r²SCAN run on Rh₄SiP (space group R-3m) finished: mean Bader effective charge Q_B of Rh = -0.31 e, mean Bader effective charge Q_B of Si = 1.15 e, mean Bader effective charge Q_B of P = 0.09 e
r2SCAN+rVV10 run on Ca₈Sb₅Br (space group I-4) finished: mean Bader effective charge Q_B of Ca = 1.40 e, mean Bader effective charge Q_B of Sb = -2.04 e, mean Bader effective charge Q_B of Br = -0.95 e
r²SCAN run on UCoGa5 (space group P4/mmm) finished: mean Bader effective charge Q_B of U = 1.20 e, mean Bader effective charge Q_B of Co = -0.51 e, mean Bader effective charge Q_B of Ga = -0.14 e
r²SCAN run on Ac₂O₂CN₂ (space group P-3m1) finished: mean Bader effective charge Q_B of Ac = 2.26 e, mean Bader effective charge Q_B of C = 1.69 e, mean Bader effective charge Q_B of O = -1.45 e, mean Bader effective charge Q_B of N = -1.65 e
r²SCAN run on VCuS₂ (space group P6₃/mmc) finished: mean Bader effective charge Q_B of Cu = 0.40 e, mean Bader effective charge Q_B of V = 1.43 e, mean Bader effective charge Q_B of S = -0.91 e
r2SCAN+rVV10 run on AuSn3P (space group P21/m) finished: mean Bader effective charge Q_B of Au = -0.86 e, mean Bader effective charge Q_B of Sn = 0.59 e, mean Bader effective charge Q_B of P = -0.90 e
r²SCAN run on Pd₂Rh₅Ru (space group I4/mmm) finished: mean Bader effective charge Q_B of Ru = 0.27 e, mean Bader effective charge Q_B of Rh = -0.02 e, mean Bader effective charge Q_B of Pd = -0.09 e
r²SCAN run on Ca4RhPd2 (space group R-3m) finished: mean Bader effective charge Q_B of Ca = 1.28 e, mean Bader effective charge Q_B of Rh = -1.53 e, mean Bader effective charge Q_B of Pd = -1.80 e
r2SCAN+U run on CoSm₂BaO₅ (space group Immm) finished: mean Bader effective charge Q_B of Ba = 1.55 e, mean Bader effective charge Q_B of Sm = 2.12 e, mean Bader effective charge Q_B of Co = 1.31 e, mean Bader effective charge Q_B of O = -1.42 e
r²SCAN run on CeCN₂F (space group Cmcm) finished: mean Bader effective charge Q_B of Ce = 2.22 e, mean Bader effective charge Q_B of C = 1.78 e, mean Bader effective charge Q_B of N = -1.59 e, mean Bader effective charge Q_B of F = -0.81 e
r²SCAN run on LaPdGa4 (space group Cmcm) finished: mean Bader effective charge Q_B of La = 1.41 e, mean Bader effective charge Q_B of Pd = -1.02 e, mean Bader effective charge Q_B of Ga = -0.10 e
r²SCAN run on Y3CO2 (space group Immm) finished: mean Bader effective charge Q_B of Y = 1.82 e, mean Bader effective charge Q_B of C = -2.36 e, mean Bader effective charge Q_B of O = -1.56 e